Calculated properties

formula, space group, case, method, specific surface energy [J/m^2]
(100) SnSr2O4 surface, P42/ncm, "top layer a half-occupied layer of O, then O", r2SCAN, 1.09
(10-10) D8₈ Mn5Si3 surface, -, "top layer Si, then Mn", r2SCAN, 2.07
(110) CsCl-type BaTe surface, -, "top layer BaTe, then BaTe", r2SCAN+rVV10, 0.52
(101) MnLaSiN surface, P4/nmm, "top layer La, then Mn", r2SCAN, 1.49